Within rev-vdW-DF2, a single F adatom on bare Ti-terminated TiN(111) (remark: not checked against measurements; the program warned about an electronic state) is found to have an adsorption energy from the free atom (negative if bound) of -6.591 eV.